We ran r2SCAN meta-GGA on SrTh3Au2 (P4/mmm) and found that its crystallographic density Dx is 11.27 g/cc, its energy above the convex hull of competing phases is 0 meV per atom, its cohesive energy Ec is 4.91 eV per atom and its density of states at the Fermi level is 0.74 per eV per atom.

When ThCoSn (Pnma) is calculated with DFT (PBEsol), the crystallographic density Dx is 11.00 g/cc and the density of states at the Fermi level is 1.02 per eV per atom.

When LaSnTe3 (P4/nmm) is calculated with DFT (PBEsol), the crystallographic density Dx is 6.88 g/cc and the density of states at the Fermi level is 0.18 per eV per atom.

When elpasolite Rb2NaAlF6 is calculated with r2SCAN meta-GGA, the crystallographic density Dx is 3.93 g/cc, the energy above the convex hull of competing phases is -46 meV per atom and the cohesive energy Ec is 4.60 eV per atom.

When Fe3GeTe2 (P63/mmc) is calculated with r²SCAN+rVV10, the crystallographic density Dx is 7.05 g/cc, the energy above the convex hull of competing phases is 16 meV per atom, the cohesive energy Ec is 4.05 eV per atom and the density of states at the Fermi level is 0.38 per eV per atom. In experiments on it, the density is 7.3 g/cm³ (hexagonal, calculated from X-ray cell).

When Zn2OF2 (P-3m1) is calculated with r²SCAN+rVV10, the crystallographic density Dx is 5.73 g/cc, the energy above the convex hull of competing phases is 95 meV per atom and the cohesive energy Ec is 3.74 eV per atom.

When PdAl3 (Pnma) is calculated with r2SCAN meta-GGA, the crystallographic density Dx is 4.80 g/cc, the energy above the convex hull of competing phases is 25 meV per atom, the cohesive energy Ec is 4.20 eV per atom and the density of states at the Fermi level is 0.24 per eV per atom. Experiment gives PdAl3 (phase not stated) a density of 4.583 g/cm³ (X-ray).

When Ba(OH)2 (P-3m1) is calculated with r2SCAN meta-GGA, the crystallographic density Dx is 3.72 g/cc, the energy above the convex hull of competing phases is 49 meV per atom and the cohesive energy Ec is 4.37 eV per atom. In experiments on Ba(OH)2 (phase not stated), the density is 4.5 g/cm³ (298 K).

When CrB-type LaGa (Cmcm) is calculated with r²SCAN+rVV10, the crystallographic density Dx is 6.29 g/cc, the cohesive energy Ec is 4.32 eV per atom and the density of states at the Fermi level is 0.674 per eV per atom.

We ran r²SCAN+rVV10 on CaInAlTe4 (P4/nbm) and found that its crystallographic density Dx is 4.98 g/cc, its energy above the convex hull of competing phases is 13 meV per atom and its cohesive energy Ec is 3.54 eV per atom.

We ran r2SCAN meta-GGA on Ba2AgGe (Amm2) and found that its crystallographic density Dx is 5.42 g/cc, its cohesive energy Ec is 3.14 eV per atom and its density of states at the Fermi level is 0.664 per eV per atom.

When CuZrTe2 (P-3m1) is calculated with r²SCAN+rVV10, the crystallographic density Dx is 7.38 g/cc, the cohesive energy Ec is 4.39 eV per atom and the density of states at the Fermi level is 0.49 per eV per atom.

We ran r2SCAN meta-GGA on Sr2ScRh3 (Immm) and found that its crystallographic density Dx is 6.23 g/cc, its energy above the convex hull of competing phases is 137 meV per atom, its cohesive energy Ec is 4.37 eV per atom and its density of states at the Fermi level is 0.45 per eV per atom.

We ran DFT (PBEsol) on Y2Ru2SnC (Immm) and found that its crystallographic density Dx is 7.17 g/cc and its density of states at the Fermi level is 0.31 per eV per atom.

We ran r2SCAN meta-GGA on La3Ru2Cu2Zn4 (Immm) and found that its crystallographic density Dx is 7.79 g/cc, its cohesive energy Ec is 3.72 eV per atom and its density of states at the Fermi level is 0.495 per eV per atom.

When BeCN2 (Pmc21) is calculated with r²SCAN+rVV10, the crystallographic density Dx is 2.06 g/cc and the cohesive energy Ec is 5.90 eV per atom.

When BaTaO3 (Pm-3m) is calculated with r2SCAN meta-GGA, the crystallographic density Dx is 8.88 g/cc, the energy above the convex hull of competing phases is 40 meV per atom, the cohesive energy Ec is 6.85 eV per atom and the density of states at the Fermi level is 0.23 per eV per atom.

We ran r2SCAN meta-GGA on NdNi2Sb2 (P4/nmm) and found that its crystallographic density Dx is 8.49 g/cc, its energy above the convex hull of competing phases is 0 meV per atom and its density of states at the Fermi level is 0.40 per eV per atom.

When MgNiGe (Pnma) is calculated with r2SCAN meta-GGA, the crystallographic density Dx is 5.76 g/cc, the energy above the convex hull of competing phases is -10 meV per atom, the cohesive energy Ec is 3.78 eV per atom and the density of states at the Fermi level is 0.39 per eV per atom.

We ran r²SCAN+rVV10 on Tl2O2(CO3) (Cmcm) and found that its crystallographic density Dx is 8.59 g/cc, its energy above the convex hull of competing phases is 29 meV per atom and its cohesive energy Ec is 4.35 eV per atom.

We ran r²SCAN+rVV10 on Ba2CuO2Cl (R-3m) and found that its crystallographic density Dx is 4.56 g/cc, its energy above the convex hull of competing phases is -11 meV per atom and its cohesive energy Ec is 4.98 eV per atom.

We ran r2SCAN meta-GGA on RaSrNi2Si2 (Pmc21) and found that its crystallographic density Dx is 5.59 g/cc, its energy above the convex hull of competing phases is 26 meV per atom, its cohesive energy Ec is 4.11 eV per atom and its density of states at the Fermi level is 0.61 per eV per atom.

When SmHo2Ni2 (C2/m) is calculated with r2SCAN meta-GGA, the crystallographic density Dx is 8.87 g/cc, the energy above the convex hull of competing phases is 14 meV per atom and the density of states at the Fermi level is 0.76 per eV per atom.

We ran r2SCAN meta-GGA on Ca3AlP3 (Cmce) and found that its crystallographic density Dx is 2.44 g/cc and its cohesive energy Ec is 4.11 eV per atom.

When Ga3AlSbAs3 (P63mc) is calculated with r²SCAN+rVV10, the crystallographic density Dx is 5.04 g/cc, the energy above the convex hull of competing phases is 40 meV per atom and the cohesive energy Ec is 3.49 eV per atom.

We ran r²SCAN+rVV10 on Tl2Cu3AlSe4 (P42/mcm) and found that its crystallographic density Dx is 7.28 g/cc, its energy above the convex hull of competing phases is 23 meV per atom and its cohesive energy Ec is 3.65 eV per atom.

When ThSnCl6 (P-6) is calculated with r²SCAN+rVV10, the crystallographic density Dx is 4.54 g/cc, the energy above the convex hull of competing phases is 8 meV per atom and the cohesive energy Ec is 4.28 eV per atom.

When Hf2IrAl3 (R-3m) is calculated with r2SCAN meta-GGA, the crystallographic density Dx is 10.51 g/cc, the energy above the convex hull of competing phases is -29 meV per atom, the cohesive energy Ec is 5.89 eV per atom and the density of states at the Fermi level is 0.50 per eV per atom.

We ran r2SCAN meta-GGA on Rh2GaSn2 (P-3m1) and found that its crystallographic density Dx is 9.44 g/cc, its energy above the convex hull of competing phases is 43 meV per atom, its cohesive energy Ec is 4.54 eV per atom and its density of states at the Fermi level is 0.22 per eV per atom.

When Na3SiHS3 (R3m) is calculated with r2SCAN meta-GGA, the crystallographic density Dx is 1.86 g/cc, the energy above the convex hull of competing phases is 18 meV per atom and the cohesive energy Ec is 3.45 eV per atom.

When Rh4P3Te5 (Pm) is calculated with r2SCAN meta-GGA, the crystallographic density Dx is 7.73 g/cc, the cohesive energy Ec is 4.08 eV per atom and the density of states at the Fermi level is 0.337 per eV per atom.

We ran r²SCAN+rVV10 on Li2CdSiS4 (I-42m) and found that its crystallographic density Dx is 2.91 g/cc, its energy above the convex hull of competing phases is 9 meV per atom and its cohesive energy Ec is 3.84 eV per atom. In experiments on Li2CdSiS4 (orthorhombic, Pmn21), the density is 2.88 g/cm³ (X-ray density).